Calculated properties

wurtzite boron arsenide [P63mc]; AFQMC; crystal binding energy relative to isolated atoms 4.625 eV per atom
Ga2Al3P4As [Imm2], +2.4% biaxial strain parallel to (010); GFN1-xTB (tight binding); volume 23 A^3/atom
Ga7NP3Bi3 [R3m]; hybrid DFT (HSE06); calculated energy gap 0.0 eV
ScAgCr2O8 [I-4m2], P = 5 GPa; hybrid DFT (HSE06); calculated energy gap 1.8 eV